Simulation summary

compound	system	functional	remark	BE(Cu 2p3/2) relative to the Fermi edge with single-line experimental calibration [eV]	Cu 2p3/2 chemical shift referenced to the substrate's own Cu 2p3/2 line [eV]
bare Cu(111) surface	surface Cu atom (bonded to 9 Cu, and to Al of the adsorbate; 0.1 Å below the adsorbate-free surface's top heavy atom) beside intact adsorbed Al(OMe)3, adsorbed at an areal density of 1.14/nm²	RPBE ΔSCF on r2SCAN+rVV10 geometries	its lab check passed, but had no case like this	932.98	0.17